Simulation summary

* an SnS-type monolayer of PbGeS2 (Ge and S above, Pb and S below), uniform polarization reversal at fixed lattice, s is the path length over all atoms: r2SCAN+rVV10 (remark: not checked against measurements) armchair component of the metal polar displacement at path length s = 0.98 Å -0.28 angstrom, armchair component of the metal polar displacement at path length s = 1.11 Å -0.35 angstrom, armchair component of the metal polar displacement at path length s = 1.25 Å -0.42 angstrom